| Compound | Case | Functional | Remark | Mean energy of the second-lowest majority-spin Ce f level in the conduction band (above the valence band edge) [eV] | Bottom of the second-lowest majority-spin Ce f level in the conduction band (above the valence band edge) [eV] | Top of the second-lowest majority-spin Ce f level in the conduction band (above the valence band edge) [eV] | Filling of the second-lowest majority-spin Ce f level in the conduction band [%] | Share on Ce of the second-lowest majority-spin Ce f level in the conduction band [%] |
|---|---|---|---|---|---|---|---|---|
| cerium-doped R3m InGaZnO$_4$ with a dopant concentration of 3.1×10²¹ cm⁻³ (25% of the gallium sites) | host crystal with unmixed Ga and Zn layers at its undoped r2SCAN lattice constants, regularly spaced neutral dopants, without spin-orbit effects | LAK on r²SCAN geometries | not checked against measurements; dopant states pin the Fermi level, so the carrier count is an estimate | 4.05 | 3.10 | 4.71 | 0.0 | 92 |